{"formula": "Pca2₁ HfO2 with 3.12% Ca on cation sites, compensated by vacancies on 1.56% of O sites", "case": "clamped to the polar phase's (001) plane at -3% biaxial strain, in its own lowest orientation, one quasi-random Hf31CaO63 cell", "xc": "HSE06 on r2SCAN+rVV10 geometries", "remark": "not checked against measurements", "calculated band gap (counting any defect levels) [eV]": 5.23}
{"formula": "Pca2₁ ZrO2 with 6.25% Y on cation sites, compensated by vacancies on 1.56% of O sites", "case": "(001) film at +3% biaxial strain, one quasi-random Zr30Y2O63 cell", "xc": "HSE06 on r2SCAN+rVV10 geometries", "remark": "not checked against measurements", "calculated band gap (counting any defect levels) [eV]": 4.84}